Simulation summary

[rev-vdW-DF2] oxygen atom adsorbed on the Ni/Si termination of NiSi(010), b < a < c setting, O coverage 1.7 nm⁻², lowest-energy site: vibrational frequency of O in the fixed host (lowest of three modes) = 185 cm⁻¹, vibrational frequency of O in the fixed host (middle of three modes) = 494 cm⁻¹, vibrational frequency of O in the fixed host (highest of three modes) = 528 cm⁻¹